Computed values

We ran HSE06 on La2GeS5 [Pbam] and found that its computed band gap is 0.00 eV.

We ran r2SCAN on neutral bismuth on the arsenic site in Sc4AsSb2Bi [P2/m] (32-atom supercell) and found that its density of states within about 0.4 eV of the Fermi level is 0.171 states/eV per atom.

We ran vdW-DF2 on a neutral Se vacancy (site 1 of 3) in TaW3S2Se6 [Pmm2] (24-atom cell, from the pure elements) (remark: doubtful: it includes the strain energy of another functional's geometry) and found that its defect formation energy is 1.90 eV.

When Zr substituting for Y in Mg3Y3Ir2Zn [P31m] (1 in 9) is calculated with PBEsol, the substitution energy is 0.38 eV.

We ran PBEsol on ZrNbMn2 [P4/mmm] and found that its lowest optical phonon at the zone centre (negative if imaginary) is 110.1 cm⁻¹.

We ran PBEsol on the (11-20) surface of BaGdO2 [R-3m] (3.5 Å film) and found that its mean distance to the nearest neighbour is 2.226 Å, its distance between the film's outermost nuclei is 2.604 Å and its shortest distance between two atoms is 2.153 Å.

We ran r2SCAN+D3(BJ) on the (010) surface of AgCdGaTe3 [Cm] (6.7 Å film) and found that its electron affinity is 3.90 eV.

When PdNiIn3(10-10) [P-3m1] (thickness t = 3.8 Å) is calculated with r2SCAN, the surface energy is 1.25 J/m2.

We ran r2SCAN+D3(BJ)+SOC on NbRhPtCu [I-4m2] and found that its density of states within about 0.2 eV of the Fermi level is 0.408 states/eV per atom and its mean Fermi velocity is 5.713 10⁵ m/s.

When TbIr2Si2(100) [I4/mmm] (thickness t = 6.1 Å) is calculated with PBEsol, the mean distance to the nearest neighbour is 2.487 Å, the distance between the film's outermost nuclei is 4.301 Å and the shortest distance between two atoms is 2.332 Å.

We ran PBEsol on RuCo2Ni2Al5(110) [P4mm] (thickness t = 4.1 Å) and found that its net moment is 0.08 μB/atom.

We ran LDA on a phosphorus substitutional on boron (3-fold site) in UNiB4 [I4/mmm] (substitution level 1/32) and found that its density of states within about 0.4 eV of the Fermi level is 0.987 states/eV per atom, its spin polarisation near the Fermi level is 21.85 %, its net spin moment of the cell is 6.729 μB and its largest spin moment on one atom is 0.812 μB.

When a neutral germanium monovacancy in Pt2Cu5Ge [Pbam] (32-atom supercell) is calculated with r2SCAN, the mean outward shift of the defect site's first shell of neighbours is -0.045 Å and the largest shift of a host atom is 0.108 Å.

When a neutral Ce vacancy (21-fold site) in CeNiB4 [I4/mmm] (24-atom cell, from the pure elements) is calculated with r2SCAN+rVV10, the defect formation energy is 5.25 eV.

When LaPdCd(10-10) [P-62m] (thickness t = 19.8 Å) is calculated with r2SCAN, the mean distance to the nearest neighbour is 2.921 Å, the distance between the film's outermost nuclei is 18.47 Å and the shortest distance between two atoms is 2.801 Å.

When a neutral strontium monovacancy in Sr2RuAlO6 [Fm-3m] (40-atom cell, chemical potentials of the pure elements) is calculated with HSE06 (remark: not the ground state; doubtful: it includes the strain energy of another functional's geometry), the defect formation energy is 9.83 eV.